First-principles data

O5 Y2 Zr1 (space group C2/c, monoclinic), +1.5% (001) biaxial strain by PBEsol => E$_{strain}$ 4.950 meV per atom, average in-plane normal stress (+ tensile, − compressive) 3.840 GPa
F6 In1 Y1 (space group P4/mmm, tetragonal), (110) in-plane biaxial strain of +1.5%, no out-of-plane cell relaxation by r2SCAN+SOC => electron effective mass 0.59 mₑ